Q: What does PBEsol give for CsMg4PAs2 (P4/mmm) (at 3 GPa)?
A: The V/N is 24 Å³ per atom.

Q: What does HSE06 give for LiZn2ScO4 (I-42m)?
A: The ΔE_f is -2.2 eV atom⁻¹.

Task: estimate the B1WC result for Zr2Pt2GeSn (R3m).
Answer: calculated bandgap 1.7 eV

Task: estimate the rev-vdW-DF2 result for Rb2AuCuSe2 (C2/m).
Answer: bulk modulus K 17 GPa

Q: What does HSE12 give for BaSrInGaAl2 (Imm2)?
A: The DOS within ~0.4 eV of E_F is 0.199 states/eV per atom and the E_mix (ref. BaSrGa2Al2 and BaSrIn2Al2, both P4mm) is 6.061 meV/atom.

Task: estimate the EAM (force field) result for WPt (P-1) (remark: doubtful).
Answer: G_H 29.51 GPa, Young's modulus E in the Hill approximation 83.53 GPa, ν_VRH 0.415, longitudinal wave speed c_L in a polycrystal 3.267 km/s, transverse sound velocity v_t of the polycrystalline aggregate 1.244 km/s and Debye temperature from elastic wave velocities 165.1 K

Task: estimate the r2SCAN+rVV10 result for WTlOBr4 (C2/m).
Answer: DOS within ~0.4 eV of E_F 0.570 states/eV per atom

Q: What does r2SCAN+rVV10 give for Cu2CrS4 (P-42m) (+1% biaxial strain in the (001) plane)?
A: The ΔE vs. the undeformed cell is 1.598 meV/atom and the average in-plane stress (tensile positive) is 1.275 GPa.

Q: What does PBEsol give for lithium zinc arsenide (LiZnAs) (Cmc21)?
A: The V/N is 16 Å³ per atom.

Task: estimate the r2SCAN result for Pb3CaTe4 (Cmmm).
Answer: frequency of the lowest Γ-point optical mode (negative values denote imaginary frequencies) 25.96 cm-1

Q: What does r2SCAN give for MgBeO2 (Cm)?
A: The calculated bandgap is 5.2 eV.

Task: estimate the r2SCAN result for rhombohedral lithium niobate (R3c) (+3.6% shear strain between [0001] and [1-100]).
Answer: ε(0) 34
In the lab, unstrained LiNbO3 (R3c) shows a static permittivity of 28 (single crystal, 298 K, component along modulating field).

Q: What does PBEsol give for MgInCu (P4/nmm)?
A: The ΔE_f is 0.0 eV atom⁻¹.

Task: estimate the SevenNet-l3i5 (machine-learned potential) result for MgCu2Ga (P4/mmm) (remark: doubtful: it relaxed to a cell whose proportions differ from the given one's by over 8%).
Answer: V/N 14 Å³ per atom

Task: estimate the HSE06 result for ordered Sc0.5Al0.5N (R3m).
Answer: calculated smallest valence-to-conduction band gap at the same k-point 4.428 eV

Task: estimate the PET-OMAD-S+D3(BJ) (machine-learned potential) result for TiGeO4 (I-4m2) (+2.4% biaxial strain in the (001) plane).
Answer: average κ_L at 300 K 15.79 W/(m K), phonon thermal conductivity perpendicular to the c-axis at 300 K 17.00 W/(m K), lattice thermal conductivity in the c direction at 300 K 13.35 W/(m K) and κ_l,avg (300 K, no isotope scattering) 15.99 W/(m K)